We ran vdW-DF-cx on Li$_7$Pt (space group Fm$\bar{3}$m) (using the PtAg$_7$ cell parameters) and found that its density of electronic states g(E) within roughly 0.2 eV on either side of the Fermi level is 0.382 states/eV per atom.
We ran r2SCAN+D3(BJ) on SnZrS$_2$Te$_2$ (space group P$\bar{3}$m1) and found that its density of electronic states g(E) within roughly 0.2 eV on either side of the Fermi level is 0.186 states/eV per atom.
We ran hybrid DFT (HSE06) on TaZrInAl (space group P4mm) (remark: doubtful) and found that its density of electronic states g(E) within roughly 0.2 eV on either side of the Fermi level is 0.382 states/eV per atom and its average Fermi velocity is 5.129 10⁵ m/s.
We ran LAK on Ag$_3$PdSc$_4$ (space group P4/mmm) and found that its density of electronic states g(E) within roughly 0.2 eV on either side of the Fermi level is 0.696 states/eV per atom.
When Ni$_4$VMg$_3$ (space group R$\bar{3}$m) (uniaxially strained by -2.4% along [11$\bar{2}$0]) is calculated with BEEF-vdW, the density of electronic states g(E) within roughly 0.2 eV on either side of the Fermi level is 0.818 states/eV per atom.
We ran DFT-PBEsol on LaPtAlO6 (space group P312) and found that its density of electronic states g(E) within roughly 0.2 eV on either side of the Fermi level is 0.880 states/eV per atom.
We ran DFT (r2SCAN) on HfPt2Se5Te (space group P3m1) (-0.75% biaxial strain in the (0001) plane) (remark: doubtful: the average over energy may be far from the value at the Fermi level itself, and can even change the other way) and found that its density of electronic states g(E) within roughly 0.2 eV on either side of the Fermi level is 0.102 states/eV per atom.
We ran AM05 on Zn$_2$Ni$_4$Y$_3$ (space group C2/m) and found that its density of electronic states g(E) within roughly 0.2 eV on either side of the Fermi level is 0.588 states/eV per atom.
We ran DFT-PBEsol on Ag$_3$Hf (space group P4/nmm) and found that its density of electronic states g(E) within roughly 0.2 eV on either side of the Fermi level is 0.444 states/eV per atom.
We ran hybrid DFT (HSE06) on SrCaFeSnO6 (space group F-43m) and found that its density of electronic states g(E) within roughly 0.2 eV on either side of the Fermi level is 0.103 states/eV per atom, its spin polarization near the Fermi level is 100 % and its largest atomic spin magnetic moment is 3.720 μB.
When fcc gold is calculated with rSCAN, the density of electronic states g(E) within roughly 0.2 eV on either side of the Fermi level is 0.271 states/eV per atom and the average Fermi velocity is 14.30 10⁵ m/s.
When WNbGe$_2$Si$_2$ (space group C2/m) (at 2.5 GPa) is calculated with DFT (LDA), the density of electronic states g(E) within roughly 0.2 eV on either side of the Fermi level is 0.260 states/eV per atom.